Crystal & Case & Functional & Remark & Result \\
\hline
bare Ru(0001) & reaction Ru(C6H6)(chd) → Ru(chd)* + C6H6* (Ru(C6H6)(chd) = (benzene)(1,3-cyclohexadiene)ruthenium) at a full inhibitor layer of acetic acid (bound by AcOH → C2H3O2* + ½ H2; 7.6 per nm²), 1.57 nm² cell, gas at 10 Pa & transition-state theory on optB88-vdW//r2SCAN+rVV10 & not checked against measurements; a structure isn't fully relaxed; a surface atom is drawn up, over an unknown barrier; from a constrained structure, not a true saddle; the top may be a constrained point on the way into the layer; with estimated vibrations & log10 of the rate constant of the reaction from the adsorbed state in s⁻¹ (250 °C) -40.6 \\
amorphous Al$_2$O$_3$ surface with an OH density of 7.2 nm⁻² & reaction RuCpEt(CO)2 → Ru(C5H5)Et(CO)* + CO (RuCpEt(CO)2 = dicarbonyl(cyclopentadienyl)(ethyl)ruthenium), cell footprint 1.11 nm², gas pressure set to 10 Pa & transition-state theory on optB88-vdW//r2SCAN+rVV10 & r2SCAN+rVV10 missed its lab check on sticking probabilities; includes a surface proton's move; one patch of a glass that a learned potential made; the slab has a lower form; with estimated vibrations & log10 of the rate constant of the reaction from the adsorbed state in s⁻¹ (250 °C) -5.9 \\
amorphous Si3N4 with 4.3 NH2 and 4.3 NH per nm², carrying the product of N-H* + Ru(EtCp)2 → N-Ru(EtCp)* + EtCpH & reaction Ru(EtCp)* + H2 → RuH* + EtCpH, cell footprint 1.16 nm², gas pressure set to 10 Pa & transition-state theory on ωB97M-V//r2SCAN+rVV10 & not checked against measurements; its edge-sharing tetrahedra may be unusually reactive; one patch of a glass that a learned potential made; the precursor's own reaction is doubtful; the slab has a lower form; with estimated vibrations & log10 of the rate constant of the reaction from the adsorbed state in s⁻¹ (250 °C) 0.6 \\
amorphous SiO2 with 4.1 OH per nm² & reaction O-H* + HfCl4 → O-HfCl3* + HCl at a full inhibitor layer of butylphosphonic acid (bound by BuPO3H2 + OH* → PC4H10O3* + H2O; 3.4 per nm²), less one molecule per cell,, 1.45 nm² cell, gas at 10 Pa & transition-state theory on optB88-vdW//r2SCAN+rVV10 & not checked against measurements; one patch of a glass that a learned potential made; the slab has a lower form; with estimated vibrations & log10 of the rate constant of the reaction from the adsorbed state in s⁻¹ (250 °C) 0.5 \\
amorphous HfO$_2$ surface with an OH density of 6.7 nm⁻² & reaction O-H* + Hf(NMe2)4 → O-Hf(NMe2)3* + HNMe2 (Hf(NMe2)4 = tetrakis(dimethylamido)hafnium) at a full inhibitor layer of hexanethiol (bound by HexSH + OH* → C6H13S* + H2O; 4.2 per nm²), cell footprint 1.19 nm², gas pressure set to 10 Pa & transition-state theory on HSE06-D3(BJ)//r2SCAN+rVV10 & not checked against measurements; a higher saddle may lie on the way; from a constrained structure, not a true saddle; one patch of a glass that a learned potential made; the top may be a constrained point on the way into the layer; with estimated vibrations & log10 of the rate constant of the reaction from the adsorbed state in s⁻¹ (250 °C) -19.0 \\
a-WO$_3$ with 4.1 OH/nm² (W native oxide model) & reaction MoCl5 → MoCl4* + Cl* at a full inhibitor layer of bis(dimethylamino)dimethylsilane (bound by SiMe2(NMe2)2 + 2 H* → SiC4H13N* + C2H7N; 2.0 per nm²), less one molecule per cell,, cell footprint 1.46 nm², gas pressure set to 10 Pa & transition-state theory on optB88-vdW//r2SCAN+rVV10 & not checked against measurements; an unconfirmed saddle; one patch of a glass that a learned potential made; with estimated vibrations & log10 of the rate constant of the reaction from the adsorbed state in s⁻¹ (400 °C) 5.7 \\
amorphous Ta2O5 with 4.7 OH per nm² & reaction SiMe3(NMe2) → SiMe3* + NMe2* (SiMe3(NMe2) = (dimethylamino)trimethylsilane), 1.27 nm² cell, gas at 10 Pa & transition-state theory on HSE06-D3(BJ)//r2SCAN+rVV10 & r2SCAN+rVV10 missed its lab check on sticking probabilities; one patch of a glass that a learned potential made; the slab has a lower form; with estimated vibrations & log10 of the rate constant of the reaction from the adsorbed state in s⁻¹ (250 °C) 5.2 \\
pristine TiN(100) & reaction [C2H5O]* + RuCp2 → C5H5* + [C2H5O]Ru(C5H5) (RuCp2 = bis(cyclopentadienyl)ruthenium) at a full inhibitor layer of ethanol (bound by EtOH → C2H5O* + ½ H2; 6.7 per nm²), cell footprint 1.78 nm², gas pressure set to 10 Pa & transition-state theory on optB88-vdW//r2SCAN+rVV10 & not checked against measurements; from a constrained structure, not a true saddle; with estimated vibrations & log10 of the rate constant of the reaction from the adsorbed state in s⁻¹ (250 °C) -54.1 \\
bare W(110) & reaction [C3H9O3Si]* + Hf(NMe2)4 → NMe2* + [C3H9O3Si]Hf(NMe2)3* (Hf(NMe2)4 = tetrakis(dimethylamido)hafnium) at a full inhibitor layer of trimethoxy(phenyl)silane (bound by SiPh(OMe)3 → SiC9H13O3* + ½ H2; 1.3 per nm²), 1.48 nm² cell, gas at 10 Pa & transition-state theory on rev-vdW-DF2//r2SCAN+rVV10 & not checked against measurements; from a constrained structure, not a true saddle; with estimated vibrations & log10 of the rate constant of the reaction from the adsorbed state in s⁻¹ (250 °C) -2.8 \\
bare Cu(111) & reaction MoCl5 → MoCl4* + Cl* at a full inhibitor layer of butanethiol (bound by BuSH → C4H9S* + ½ H2; 6.1 per nm²), less one molecule per cell,, 1.48 nm² cell, gas at 10 Pa & transition-state theory on optB88-vdW//r2SCAN+rVV10 & not checked against measurements; each molecule is taken to wait as the bound ion; from a constrained structure, not a true saddle; includes a rearrangement of the surface; the adsorbed precursor is ionized, so this holds only at about one per cell; the inhibitors move aside, over an unknown barrier; the top may be a constrained point on the way into the layer; with estimated vibrations & log10 of the rate constant of the reaction from the adsorbed state in s⁻¹ (400 °C) 6.8 \\
hydroxylated monoclinic ZrO2(-111), with 4.5 bridging OH per nm² & reaction O-[C4H12NSi]* + Hf(NMe2)4 → O-Hf(NMe2)3* + [C4H12NSi]NMe2* (Hf(NMe2)4 = tetrakis(dimethylamido)hafnium) at a full inhibitor layer of bis(dimethylamino)dimethylsilane (bound by SiMe2(NMe2)2 + H* → SiC4H12N* + C2H7N; 2.3 per nm²), less one molecule per cell,, 1.33 nm² cell, gas at 10 Pa & transition-state theory on ωB97M-V//r2SCAN+rVV10 & not checked against measurements; an unconfirmed saddle; with estimated vibrations & log10 of the rate constant of the reaction from the adsorbed state in s⁻¹ (250 °C) -25.1 \\
2×1-reconstructed Si(100) with both atoms of each dimer terminated by one H apiece & reaction Si(nPr)(OMe)3 → Si(nPr)(OMe)2* + OMe* (opening one of the surface's Si-Si bonds; Si(nPr)(OMe)3 = trimethoxy(propyl)silane), cell footprint 1.18 nm², gas pressure set to 10 Pa & transition-state theory on HSE06-D3(BJ)//r2SCAN+rVV10 & r2SCAN+rVV10 missed its lab check on sticking probabilities; with estimated vibrations & log10 of the rate constant of the reaction from the adsorbed state in s⁻¹ (250 °C) -7.6 \\
amorphous TiO2 with 4.1 OH per nm² & reaction MoCl5 → MoCl4* + Cl* at a full inhibitor layer of acetic acid (bound by AcOH + OH* → C2H3O2* + H2O; 4.1 per nm²), less one molecule per cell,, 1.46 nm² cell, gas at 10 Pa & transition-state theory on rev-vdW-DF2//r2SCAN+rVV10 & not checked against measurements; one patch of a glass that a learned potential made; with estimated vibrations & log10 of the rate constant of the reaction from the adsorbed state in s⁻¹ (400 °C) 7.3 \\
bare Mo(110) & reaction Ru(tmm)(CO)3 → Ru(tmm)(CO)2* + CO* (Ru(tmm)(CO)3 = tricarbonyl(trimethylenemethane)ruthenium) at a full inhibitor layer of butylphosphonic acid (bound by BuPO3H2 → PC4H10O3* + ½ H2; 5.9 per nm²), less one molecule per cell,, 1.54 nm² cell, gas at 10 Pa & transition-state theory on optB88-vdW//r2SCAN+rVV10 & not checked against measurements; a structure isn't fully relaxed; from a constrained structure, not a true saddle; the inhibitors move aside, over an unknown barrier; the reference layer relaxed to a lower form; with estimated vibrations & log10 of the rate constant of the reaction from the adsorbed state in s⁻¹ (250 °C) -56.0 \\
clean (0001) surface of cobalt & reaction [C2H5O]* + Ru(EtCp)2 → EtCp* + [C2H5O]Ru(EtCp) (Ru(EtCp)2 = bis(ethylcyclopentadienyl)ruthenium) at a full inhibitor layer of ethanol (bound by EtOH → C2H5O* + ½ H2; 5.4 per nm²), cell footprint 1.47 nm², gas pressure set to 10 Pa & transition-state theory on optB88-vdW//r2SCAN+rVV10 & not checked against measurements; a higher saddle may lie on the way; an inhibitor lifts off the surface, over an unknown barrier; an unconfirmed saddle; with estimated vibrations & log10 of the rate constant of the reaction from the adsorbed state in s⁻¹ (250 °C) -17.5 \\
GaN(0001), with OH on three in four of the top Ga atoms and H2O on the rest & reaction O-H* + SiMe3(NMe2) → O-SiMe3* + HNMe2 (SiMe3(NMe2) = (dimethylamino)trimethylsilane), 1.05 nm² cell, gas at 10 Pa & transition-state theory on optB88-vdW//r2SCAN+rVV10 & r2SCAN+rVV10 missed its lab check on sticking probabilities; the polar slab has an unscreened field; the saddle may be that of another motion; the slab has a lower form; with estimated vibrations & log10 of the rate constant of the reaction from the adsorbed state in s⁻¹ (250 °C) -5.0 \\